With ωB97M-V/SMD//B3LYP-D4 with no outer waters, we obtain for the [Hg(NH$_{2}$OH)$_{2}$(H$_{2}$O)$_{3}$]2+ cation in aqueous media (distorted square pyramidal, singlet, ligand bound by 2 amine N, protonated at O on N ×2; ligand, in any protonation state: hydroxylamine) a net atomic charge of mercury from intrinsic atomic orbitals of 1.37 e, an IAO ligand charge q(NH$_{2}$OH), mean per ligand of 0.20 e, an average net charge per water ligand from IAO population analysis of 0.08 e and an IAO charge on the most positive H of 0.434 e.